Calculated properties

- K2ThS3 (C2/m, no. 12): AMSET without the carriers' screening of phonons (r2SCAN's bands fitted to HSE06's, with spin-orbit coupling) AMSET electron drift mobility at T = 600 K 4 cm²/Vs, n-type PF_max at 600 K calculated with AMSET 3.6 μW/(cm K²), Seebeck coefficient calculated with AMSET at 600 K and an electron concentration of 10¹⁹ cm⁻³ -436 uV/K, zT_max (n-type, 600 K, assumed κ_lat) 0.19, μe (AMSET, 600 K, second-best axis) 4 cm²/Vs, Fröhlich scattering rate for electrons in the pristine material at 600 K 509.6 per ps
- Te2O5 (P21): AMSET without the carriers' screening of phonons (r2SCAN's bands fitted to HSE06's, with spin-orbit coupling) AMSET electron drift mobility at T = 600 K 4 cm²/Vs, n-type PF_max at 600 K calculated with AMSET 1.8 μW/(cm K²), Seebeck coefficient calculated with AMSET at 600 K and an electron concentration of 10¹⁹ cm⁻³ -368 uV/K, zT_max (n-type, 600 K, assumed κ_lat) 0.10, μe (AMSET, 600 K, second-best axis) 2 cm²/Vs, Fröhlich scattering rate for electrons in the pristine material at 600 K 398.4 per ps
- zinc-blende AlP (F-43m): AMSET without the carriers' screening of phonons (r2SCAN's bands fitted to HSE06's, with spin-orbit coupling) AMSET electron drift mobility at T = 600 K 111 cm²/Vs, n-type PF_max at 600 K calculated with AMSET 21.8 μW/(cm K²), Seebeck coefficient calculated with AMSET at 600 K and an electron concentration of 10¹⁹ cm⁻³ -338 uV/K, zT_max (n-type, 600 K, assumed κ_lat) 0.82, μe (AMSET, 600 K, second-best axis) 111 cm²/Vs, Fröhlich scattering rate for electrons in the pristine material at 600 K 39.8 per ps
- In2GeS (I-42d, no. 122): AMSET without the carriers' screening of phonons (r2SCAN's bands fitted to HSE06's, with spin-orbit coupling) AMSET electron drift mobility at T = 600 K 944 cm²/Vs, Seebeck coefficient calculated with AMSET at 600 K and an electron concentration of 10¹⁹ cm⁻³ -90 uV/K, μe (AMSET, 600 K, second-best axis) 891 cm²/Vs, Fröhlich scattering rate for electrons in the pristine material at 600 K 24.1 per ps, relative contribution of polar optical phonons to electron scattering in the pure crystal at 600 K 95 %, electrical conductivity σ calculated with AMSET for 10¹⁹ cm⁻³ electron doping at 600 K 790 S/cm
- ordered Cd0.6Zn0.4Te0.2Se0.8 (Imm2, no. 44): AMSET without the carriers' screening of phonons (r2SCAN's bands fitted to HSE06's, with spin-orbit coupling) AMSET electron drift mobility at T = 600 K 172 cm²/Vs, n-type PF_max at 600 K calculated with AMSET 4.3 μW/(cm K²), Seebeck coefficient calculated with AMSET at 600 K and an electron concentration of 10¹⁹ cm⁻³ -142 uV/K, zT_max (n-type, 600 K, assumed κ_lat) 0.21, μe (AMSET, 600 K, second-best axis) 171 cm²/Vs, Fröhlich scattering rate for electrons in the pristine material at 600 K 75.5 per ps
- ordered Mg0.5Cd0.5Se (Pna21, no. 33), temperature: 600, bands: hse06, carriers: electrons, doping: 19: AMSET without the carriers' screening of phonons (r2SCAN's bands fitted to HSE06's, with spin-orbit coupling) AMSET electron drift mobility at T = 600 K 70 cm²/Vs, μe (AMSET, 600 K, second-best axis) 69 cm²/Vs, relative contribution of polar optical phonons to electron scattering in the pure crystal at 600 K 96 %, Fröhlich scattering rate for electrons in the pristine material at 600 K 122.8 per ps, AMSET-calculated mobility at 600 K for an electron concentration of 10¹⁹ cm⁻³ 56 cm²/Vs, electrical conductivity σ calculated with AMSET for 10¹⁹ cm⁻³ electron doping at 600 K 90 S/cm
- BiGeTe3 (R-3, no. 148), temperature: 600, bands: hse06, carriers: electrons, doping: 19: AMSET without the carriers' screening of phonons (r2SCAN's bands fitted to HSE06's, with spin-orbit coupling) AMSET electron drift mobility at T = 600 K 280 cm²/Vs, μe (AMSET, 600 K, second-best axis) 384 cm²/Vs, relative contribution of polar optical phonons to electron scattering in the pure crystal at 600 K 94 %, Fröhlich scattering rate for electrons in the pristine material at 600 K 48.3 per ps, AMSET-calculated mobility at 600 K for an electron concentration of 10¹⁹ cm⁻³ 162 cm²/Vs, electrical conductivity σ calculated with AMSET for 10¹⁹ cm⁻³ electron doping at 600 K 260 S/cm
- KCuS (Pnma, no. 62): AMSET without the carriers' screening of phonons (r2SCAN's bands fitted to HSE06's, with spin-orbit coupling) AMSET electron drift mobility at T = 600 K 6 cm²/Vs, n-type PF_max at 600 K calculated with AMSET 3.8 μW/(cm K²), Seebeck coefficient calculated with AMSET at 600 K and an electron concentration of 10¹⁹ cm⁻³ -396 uV/K, zT_max (n-type, 600 K, assumed κ_lat) 0.20, μe (AMSET, 600 K, second-best axis) 3 cm²/Vs, Fröhlich scattering rate for electrons in the pristine material at 600 K 465.1 per ps
- MgCd2Se3 (Cmc21, no. 36), temperature: 600, bands: hse06, carriers: electrons, doping: 19: AMSET without the carriers' screening of phonons (r2SCAN's bands fitted to HSE06's, with spin-orbit coupling) AMSET electron drift mobility at T = 600 K 89 cm²/Vs, μe (AMSET, 600 K, second-best axis) 92 cm²/Vs, relative contribution of polar optical phonons to electron scattering in the pure crystal at 600 K 96 %, Fröhlich scattering rate for electrons in the pristine material at 600 K 107.9 per ps, AMSET-calculated mobility at 600 K for an electron concentration of 10¹⁹ cm⁻³ 71 cm²/Vs, electrical conductivity σ calculated with AMSET for 10¹⁹ cm⁻³ electron doping at 600 K 113 S/cm
- Rb2SeS2 (Cmc21, no. 36): AMSET without the carriers' screening of phonons (r2SCAN's bands fitted to HSE06's, with spin-orbit coupling) AMSET electron drift mobility at T = 600 K 7 cm²/Vs, n-type PF_max at 600 K calculated with AMSET 4.1 μW/(cm K²), Seebeck coefficient calculated with AMSET at 600 K and an electron concentration of 10¹⁹ cm⁻³ -386 uV/K, zT_max (n-type, 600 K, assumed κ_lat) 0.21, μe (AMSET, 600 K, second-best axis) 7 cm²/Vs, Fröhlich scattering rate for electrons in the pristine material at 600 K 407.4 per ps
- Cs2AgBiCl6 double perovskite (Fm-3m, no. 225): AMSET without the carriers' screening of phonons (r2SCAN's bands fitted to HSE06's, with spin-orbit coupling) AMSET electron drift mobility at T = 600 K 2 cm²/Vs, n-type PF_max at 600 K calculated with AMSET 2.1 μW/(cm K²), Seebeck coefficient calculated with AMSET at 600 K and an electron concentration of 10¹⁹ cm⁻³ -440 uV/K, zT_max (n-type, 600 K, assumed κ_lat) 0.12, μe (AMSET, 600 K, second-best axis) 2 cm²/Vs, Fröhlich scattering rate for electrons in the pristine material at 600 K 816.0 per ps
- ScAlCO (P63mc): AMSET without the carriers' screening of phonons (r2SCAN's bands fitted to HSE06's, with spin-orbit coupling) AMSET electron drift mobility at T = 600 K 23 cm²/Vs, n-type PF_max at 600 K calculated with AMSET 19.3 μW/(cm K²), Seebeck coefficient calculated with AMSET at 600 K and an electron concentration of 10¹⁹ cm⁻³ -423 uV/K, zT_max (n-type, 600 K, assumed κ_lat) 0.69, μe (AMSET, 600 K, second-best axis) 31 cm²/Vs, Fröhlich scattering rate for electrons in the pristine material at 600 K 116.8 per ps
- LaRhSe3 (Pnma, no. 62), temperature: 600, carriers: electrons, doping: 19: AMSET, without screening, in r2SCAN with spin-orbit coupling AMSET electron drift mobility at T = 600 K 15 cm²/Vs, Seebeck coefficient calculated with AMSET at 600 K and an electron concentration of 10¹⁹ cm⁻³ -339 uV/K, n-type PF_max at 600 K calculated with AMSET 24.5 μW/(cm K²)
- Bi2Se3 (Pnma): AMSET without the carriers' screening of phonons (r2SCAN's bands fitted to HSE06's, with spin-orbit coupling) AMSET electron drift mobility at T = 600 K 18 cm²/Vs, n-type PF_max at 600 K calculated with AMSET 5.2 μW/(cm K²), Seebeck coefficient calculated with AMSET at 600 K and an electron concentration of 10¹⁹ cm⁻³ -327 uV/K, zT_max (n-type, 600 K, assumed κ_lat) 0.27, μe (AMSET, 600 K, second-best axis) 19 cm²/Vs, Fröhlich scattering rate for electrons in the pristine material at 600 K 182.2 per ps
- AgMg2AlSe4 (I-42m, no. 121): AMSET without the carriers' screening of phonons (r2SCAN's bands fitted to HSE06's, with spin-orbit coupling) AMSET electron drift mobility at T = 600 K 88 cm²/Vs, n-type PF_max at 600 K calculated with AMSET 3.8 μW/(cm K²), Seebeck coefficient calculated with AMSET at 600 K and an electron concentration of 10¹⁹ cm⁻³ -188 uV/K, zT_max (n-type, 600 K, assumed κ_lat) 0.19, μe (AMSET, 600 K, second-best axis) 87 cm²/Vs, Fröhlich scattering rate for electrons in the pristine material at 600 K 90.8 per ps
- BiInSe3 (P21/m): AMSET without the carriers' screening of phonons (r2SCAN's bands fitted to HSE06's, with spin-orbit coupling) AMSET electron drift mobility at T = 600 K 23 cm²/Vs, n-type PF_max at 600 K calculated with AMSET 3.4 μW/(cm K²), Seebeck coefficient calculated with AMSET at 600 K and an electron concentration of 10¹⁹ cm⁻³ -274 uV/K, zT_max (n-type, 600 K, assumed κ_lat) 0.18, μe (AMSET, 600 K, second-best axis) 12 cm²/Vs, Fröhlich scattering rate for electrons in the pristine material at 600 K 183.0 per ps
- monoclinic Ga2S3 (Cc, no. 9): AMSET without the carriers' screening of phonons (r2SCAN's bands fitted to HSE06's, with spin-orbit coupling) AMSET electron drift mobility at T = 600 K 38 cm²/Vs, n-type PF_max at 600 K calculated with AMSET 2.9 μW/(cm K²), Seebeck coefficient calculated with AMSET at 600 K and an electron concentration of 10¹⁹ cm⁻³ -226 uV/K, zT_max (n-type, 600 K, assumed κ_lat) 0.15, μe (AMSET, 600 K, second-best axis) 31 cm²/Vs, Fröhlich scattering rate for electrons in the pristine material at 600 K 143.4 per ps
- ordered Mg0.5Hg0.5Te (R3m, no. 160): AMSET without the carriers' screening of phonons (r2SCAN's bands fitted to HSE06's, with spin-orbit coupling) AMSET electron drift mobility at T = 600 K 254 cm²/Vs, n-type PF_max at 600 K calculated with AMSET 3.5 μW/(cm K²), Seebeck coefficient calculated with AMSET at 600 K and an electron concentration of 10¹⁹ cm⁻³ -110 uV/K, zT_max (n-type, 600 K, assumed κ_lat) 0.18, μe (AMSET, 600 K, second-best axis) 302 cm²/Vs, Fröhlich scattering rate for electrons in the pristine material at 600 K 70.5 per ps
- CdIn2GeN4 (I-42m, no. 121): AMSET without the carriers' screening of phonons (r2SCAN's bands fitted to HSE06's, with spin-orbit coupling) AMSET electron drift mobility at T = 600 K 342 cm²/Vs, n-type PF_max at 600 K calculated with AMSET 5.1 μW/(cm K²), Seebeck coefficient calculated with AMSET at 600 K and an electron concentration of 10¹⁹ cm⁻³ -130 uV/K, zT_max (n-type, 600 K, assumed κ_lat) 0.25, μe (AMSET, 600 K, second-best axis) 318 cm²/Vs, Fröhlich scattering rate for electrons in the pristine material at 600 K 35.3 per ps
- SbS2 (P21, no. 4): AMSET without the carriers' screening of phonons (r2SCAN's bands fitted to HSE06's, with spin-orbit coupling) AMSET electron drift mobility at T = 600 K 16 cm²/Vs, n-type PF_max at 600 K calculated with AMSET 14.6 μW/(cm K²), Seebeck coefficient calculated with AMSET at 600 K and an electron concentration of 10¹⁹ cm⁻³ -426 uV/K, zT_max (n-type, 600 K, assumed κ_lat) 0.60, μe (AMSET, 600 K, second-best axis) 10 cm²/Vs, Fröhlich scattering rate for electrons in the pristine material at 600 K 189.2 per ps
- chalcopyrite CuBS2, temperature: 600, carriers: electrons, doping: 19: AMSET, without screening, in r2SCAN with spin-orbit coupling AMSET electron drift mobility at T = 600 K 133 cm²/Vs, Seebeck coefficient calculated with AMSET at 600 K and an electron concentration of 10¹⁹ cm⁻³ -313 uV/K, n-type PF_max at 600 K calculated with AMSET 34.0 μW/(cm K²)
- ZnPtO3 (R-3, no. 148): AMSET without the carriers' screening of phonons (r2SCAN's bands fitted to HSE06's, with spin-orbit coupling) AMSET electron drift mobility at T = 600 K 4 cm²/Vs, n-type PF_max at 600 K calculated with AMSET 10.5 μW/(cm K²), Seebeck coefficient calculated with AMSET at 600 K and an electron concentration of 10¹⁹ cm⁻³ -527 uV/K, zT_max (n-type, 600 K, assumed κ_lat) 0.50, μe (AMSET, 600 K, second-best axis) 4 cm²/Vs, Fröhlich scattering rate for electrons in the pristine material at 600 K 254.4 per ps
- SrPdTeO6 (P-31c, no. 163), temperature: 600, bands: hse06, carriers: electrons, doping: 19: AMSET without the carriers' screening of phonons (r2SCAN's bands fitted to HSE06's, with spin-orbit coupling) AMSET electron drift mobility at T = 600 K 1 cm²/Vs, μe (AMSET, 600 K, second-best axis) 1 cm²/Vs, relative contribution of polar optical phonons to electron scattering in the pure crystal at 600 K 92 %, Fröhlich scattering rate for electrons in the pristine material at 600 K 760.2 per ps, AMSET-calculated mobility at 600 K for an electron concentration of 10¹⁹ cm⁻³ 0.0 cm²/Vs, electrical conductivity σ calculated with AMSET for 10¹⁹ cm⁻³ electron doping at 600 K 1 S/cm
- Ca2P2Se6 (P21/c, no. 14), temperature: 600, carriers: electrons, doping: 19: AMSET, without screening, in r2SCAN with spin-orbit coupling AMSET electron drift mobility at T = 600 K 2 cm²/Vs, Seebeck coefficient calculated with AMSET at 600 K and an electron concentration of 10¹⁹ cm⁻³ -508 uV/K, n-type PF_max at 600 K calculated with AMSET 4.1 μW/(cm K²)